Calculated properties

With ωB97X-D3(BJ), we obtain for RhF6 + PH3 → Rh(PH2)F5 + HF (gas-phase protonolysis) (remark: a species has a lower, rearranged form; a species is a high-lying quartet, not what would really form) a d(Rh–P) of the new bond in the first product of 2.33 angstrom, a Mayer bond order between the newly bonded Rh and P atoms in the first product of 0.77 and a q_Rh (Hirshfeld, product 1) of 0.79 e.